DFT results

Within r²SCAN, B migration along the Ti-terminated Rh(111)/TiN(111) coincidence interface (16:13 lattice match, 13.9° rotation, strains of -0.4% and -0.4% in TiN) (remark: this method missed its lab check; an idealized interface) is found to have a migration barrier of the interstitial B (along [-101]) of 1.93 eV and a migration barrier of the interstitial B (along [1-21]) of 1.93 eV.

B diffusion along the (11-24)[1-100] symmetric tilt grain boundary in hcp Ru was studied in r²SCAN (remark: this method missed its lab check), where its migration barrier of the interstitial B (along [1-100]) equals 2.54 eV and its migration barrier of the interstitial B (along [22-4-3]) equals 2.06 eV.

intergranular diffusion of B along the Σ9 (221)[1-10] symmetric tilt boundary in bcc Mo was studied in r²SCAN (remark: this method missed its lab check), where its migration barrier of the interstitial B (along [1-10]) equals 1.53 eV and its migration barrier of the interstitial B (along [11-4]) equals 2.25 eV.